First-principles data

crystal	space group	method	result
monoclinic NiAuGa	C2/m	r²SCAN	absorption cross section per particle volume (C_abs/V) for a small sphere immersed in water, 400 to 700 nm 17 μm²/μm³; absorption cross section per particle volume (C_abs/V) for a small sphere immersed in water, 700 to 1350 nm 3.6 μm²/μm³
Cs3Sn2I4Br3	Imm2	r2SCAN+rVV10	volume per atom 45 Å^3/atom
cubic Y4AsSe3	Pm-3m	r²SCAN	elastic stiffness constant C11 205 GPa; elastic stiffness constant C12 24.5 GPa; elastic stiffness constant C44 28.7 GPa
monoclinic Rb3NpBr6	P21/c	r2SCAN+U	μ_0M_s 0.11 T
triclinic C11H12O5N2	P1	r2SCAN+rVV10	b-axis electron effective mass 5.3 m₀
hexagonal La5Pb3Sb	P63/mcm	r²SCAN	shortest La–Sb bond length 3.13 angstrom; shortest La–Pb bond length 3.42 angstrom
monoclinic InSn2GeTe4	P2/m	r2SCAN+rVV10	bulk modulus K 49 GPa
CaS2O3·6H2O	P-1	r2SCAN+rVV10 shifted to the HSE06 gap	refractive index at 589 nm for light polarized at 41° to b 1.61; index of refraction at 31° to the a-axis for a wavelength of 589 nm 1.63; principal refractive index at 589 nm (axis inclined 40° to c) 1.69
orthorhombic Ba3Ni4Ge4	Immm	r²SCAN	density ρ 6.52 g/cc
trigonal CsRe(PO4)2	P-3	r²SCAN	conduction-band density-of-states effective mass 3.8 m₀; electron effective density of states (Nc) at 300 K 1.9e+20 per cm³; gap to the next-higher conduction band in the same spin channel 0.71 eV; hole effective mass mp* 8.3 m₀; DOS effective mass m*_DOS (holes) 8.4 m₀; hole effective density of states (Nv) at 300 K 6.1e+20 per cm³
monoclinic MgTi5N6	C2/m	r²SCAN	elastic stiffness constant C44 205 GPa; elastic stiffness constant C55 204 GPa; elastic stiffness constant C66 202 GPa; elastic stiffness constant C15 -10.0 GPa; elastic stiffness constant C25 16.4 GPa; elastic stiffness constant C35 -0.3 GPa
monoclinic VNi8B2	C2/m	r²SCAN	mean atoms-in-molecules (AIM) basin volume for V 9.2 Å^3; mean atoms-in-molecules (AIM) basin volume for Ni 10.7 Å^3; mean atoms-in-molecules (AIM) basin volume for B 7.1 Å^3
trigonal TlNiRuCl6	P312	r2SCAN+U+rVV10	abs(m_spin) on Ni (SOC) 1.66 Bohr magnetons; abs(m_spin) on Ru (SOC) 0.69 Bohr magnetons
YZn3Ga2	Immm	r²SCAN	principal component of the electric field gradient at the yttrium site 4.64 ×10²¹ V/m²; ηQ(Y) 0.77
orthorhombic SrSe3	Aea2	r2SCAN+rVV10	formation energy per atom -1.1 eV per atom
Y3Ag2Zn9	Immm	r²SCAN	DOS(EF) 0.43 per eV per atom